- BCl$_{3}$ adsorbate on α-quartz SiO$_{2}$(0001) with 9.7 F atoms nm⁻², molecularly adsorbed at 0.70 per nm²: ωB97M-V//r²SCAN+rVV10 (remark: not checked against measurements) adsorption energy, negative when adsorption is favourable -0.29 eV
- amorphous HfO2 with 6.7 OH per nm², then modified (added HCl: 6.7 per nm²), recoil ejection of H3O from the surface, kick along the outward normal to the group H3O as a whole, which has no covalent bonds to the surface and whose O lies 0.41 Å below the highest atom, 1.19 nm² cell at 0 K, one trajectory after a recoil of 3.361 eV, the departing fragment being the kicked atoms with any ligands that hung on them, less any that have broken away: r²SCAN molecular dynamics (remark: may be off, as the trajectory didn't conserve energy well; a learned potential made the glass) E$_{kin}$,n of the outgoing fragment at 8.8 fs 3.07 eV, E$_{kin}$,n of the outgoing fragment at 18.9 fs 2.43 eV, E$_{kin}$,n of the outgoing fragment at 29.31 fs 1.73 eV, E$_{kin}$,n of the outgoing fragment at 43.31 fs 0.93 eV, E$_{kin}$,n of the outgoing fragment at 66.65 fs 0.31 eV, E$_{kin}$,n of the outgoing fragment at 86.06 fs 1.10 eV
- clean GaN(10-10) surface with an adsorbed Al_2 cluster, most favorable adsorption geometry found, cluster unreacted with the surface: rev-vdW-DF2 (remark: the same calculation in r2SCAN+rVV10 missed its lab check; the intact adatom is only metastable) binding energy per atom relative to isolated adatoms (positive = bound) 0.30 eV, ΔE for detaching one adatom to infinite separation on the surface 0.60 eV
- aqueous cleavage of the Si-Si bond of Si(OH)3-SiH2PH2 (a cluster model of phosphorus-doped silicon) by F⁻, with 3 extra explicit water molecules and 1 M etchant, via an associative route other than the lowest route identified: LC-ωPBE-D3(BJ)/SMD//B3LYP-D4 (remark: this method missed its lab check) ΔG‡ at 25 °C (maximum rise in G from the reactants or any prior minimum) 68.5 kJ/mol